Compound, Space group, System, Functional, 5 nm particle formation energy from slabs optimized with a machine learning potential rather than DFT [eV/atom]
AgTa4Se2, I4/mmm, -, "r2SCAN+rVV10, with faces that a learned potential relaxed and DFT didn't", -0.152
Bi7LaS12, P21/m, face: (2 0 -1), "r2SCAN+rVV10, with faces that a learned potential relaxed and DFT didn't", -0.612
Al5La3O12 garnet, -, -, "r2SCAN, with faces that a learned potential relaxed and DFT didn't", -3.341
geikielite (magnesium metatitanate), R-3, -, "r2SCAN, with faces that a learned potential relaxed and DFT didn't", -3.127
gamma′-Co3Ti, -, -, "PBEsol, with faces that a learned potential relaxed and DFT didn't", -0.050
Sr4Ta4O15, Cm, -, "r2SCAN+rVV10, with faces that a learned potential relaxed and DFT didn't", -3.068
eulytine (bismuth orthosilicate), -, -, "r2SCAN, with faces that a learned potential relaxed and DFT didn't", -2.066
Y5RbTe14, P21/m, -, "r2SCAN+rVV10, with faces that a learned potential relaxed and DFT didn't", -1.068
D03 Ta3W, Fm-3m, -, "r2SCAN, with faces that a learned potential relaxed and DFT didn't", 0.391
NaSiTe2, P-421c, -, "PBEsol, with faces that a learned potential relaxed and DFT didn't", -0.307
scheelite zirconium germanate, -, -, "PBEsol, with faces that a learned potential relaxed and DFT didn't", -2.507
lanthanum oxytelluride (La2O2Te), I4/mmm, -, "r2SCAN, with faces that a learned potential relaxed and DFT didn't", -3.134
YLF (lithium yttrium fluoride), -, -, "r2SCAN, with faces that a learned potential relaxed and DFT didn't", -3.990
Fe4CaB4, P42/n, -, "r2SCAN, with faces that a learned potential relaxed and DFT didn't", -0.049
Ga4Ti5, P63/mcm, face: (0 0 1), "r2SCAN, with faces that a learned potential relaxed and DFT didn't", -0.252
neodymium tantalate (NdTaO4), P21/c, -, "r2SCAN, with faces that a learned potential relaxed and DFT didn't", -3.254